Calculated properties

compound, symmetry, system, method, remark, result
interstitial H near the Si(110)/SiO2 interface, -, "0.0 Å deep in the Si from interface 2, bonds to 1 O at charge +1 vs. 1 Si at charge -1", HSE, one site in one model, "net spin moment (charge state -1) 0.00 μB; length of the H atom's shortest bond, to Si (charge state -1) 1.521 Å; intrinsic atomic orbital (IAO) charge of the H atom (charge state -1) -0.17 e"
the gas-phase reaction GaH2(OtBu) → GaH + tBuOH, -, -, transition-state theory on PBE0-D3(BJ), not checked against measurements, log10 of the high-pressure rate constant in s⁻¹ (200 °C) -10.8; log10 of the high-pressure rate constant in s⁻¹ (300 °C) -6.5; log10 of the high-pressure rate constant in s⁻¹ (400 °C) -3.5
gas-phase electron-impact dissociative ionization e + MoH2F2 → MoHF2⁺ + H + 2e, -, -, r2SCAN-D4//ωB97X-D3(BJ), not checked against measurements; a ground state's spin is unsure, thermochemical threshold energy at 0 K 11.55 eV
amorphous SiBCN with 8% H (modelled as Si28B24N54C8H10), -, "reaction B-N + HF → B-F + H-N of one molecule with one B-N bond, lowest found in a search over such bonds", r2SCAN+rVV10, "barely checked against measurements; the glass is a bond-switching model; this glass's gap and easiest reactions may be those of defects; probably about 0.2 eV too low, to judge by coupled cluster on molecules; the molecule may have easier ways to react; the attacked bond doesn't fully break", transition-state energy (relative to the free gas and the empty glass) -0.62 eV
isolated system of one neutral gallium atom and one neutral lutetium atom, -, "lowest state found, E(AB) − E(A) − E(B)", scalar-relativistic PBE0, not checked against measurements, interaction energy (2.4 Å apart) -1.259 eV
vapor-phase ligand metathesis of MoOCl3 with AlI3 giving MoOCl2I and AlClI2, -, -, ωB97X-D3(BJ), -, Mo-I distance (new bond in the first product) 2.56 Å; Mo-I Mayer bond order (new bond in the first product) 1.21; Hirshfeld charge on the Mo in the first product 0.69 e
the gas-phase dissociative electron attachment e⁻ + Bi(NMe2)2 → Bi(NMe2)⁻ + NMe2, -, -, PBE0-D3(BJ)//ωB97X-D3(BJ), not checked against measurements, thermochemical threshold energy at 0 K 0.33 eV
CuP2, "P2_1/c, No. 14", -, optB88-vdW//rev-vdW-DF2, not checked against measurements, harmonic enthalpy of formation at 298 K (from solid Cu and black phosphorus) -0.124 eV/atom
amorphous Al2O3 surface with an OH density of 7.2 nm⁻², -, "reaction [C2F3O2]* + MoO2Cl2 → Cl* + [C2F3O2]MoO2Cl* at a full inhibitor layer of CF3COOH (bound by CF3COOH + OH* → C2O2F3* + H2O; 3.6 per nm²), 1.11 nm² slab cell, gas phase at 10 Pa", transition-state theory on rev-vdW-DF2//r2SCAN+rVV10, not checked against measurements; one patch of a glass that a learned potential made; the slab has a lower form; with estimated vibrations, log10 of the rate constant of the reaction from the adsorbed state in s⁻¹ (400 °C) 2.8
the reaction Al(acac)* → Al* + acac* on Al-terminated θ-CuAl2(001) precovered with 10.9 O per nm², -, "1.46 nm² cell, acac: acetylacetonate", RPBE//rev-vdW-DF2, "the surface itself rearranges; the layer has a lower arrangement that the search missed; the saddle has no imaginary mode on a rigid slab; counts from the reactant's rearranged layer; the top may be too high, as its layer is in a higher form than the reactant's; may include a further rebuilding of the surface; the barrier may be too low, as DFT didn't follow the whole path", reverse activation barrier from the separately adsorbed products 2.90 eV
wurtzite GaN with Zn on 4.17% of the cation sites and Ta on 2.08% of the cation sites, -, "stress-free, one quasi-random Ga45Zn2TaN48 cell, uniform polarization reversal through the layered hexagonal structure", r2SCAN+rVV10, -, volume per cation site (at the transition state) 22.35 Å³; c/a ratio (at the transition state) 1.426; calculated band gap (at the transition state) 1.83 eV
hydroxyl-covered monoclinic HfO2(-111) with OH densities of 2.3 nm⁻² (terminal) and 2.3 nm⁻² (bridging), -, "surface Hf atom (bonded to 6 O and H; 1.9 Å below the adsorbate-free surface's top heavy atom) beside intact adsorbed B2H6, adsorption density 0.76 nm⁻²", HSE06 ΔSCF on r2SCAN+rVV10 geometries, "its lab check passed, but had no case like this; its calibration, in a metal, may not carry over; at best metastable, as a reacted form is lower; less sure for a transition metal in a compound", "core-level Hf 4f7/2 binding energy (from the vacuum level of the adsorbate-free surface, calibrated to one measured line) 21.50 eV"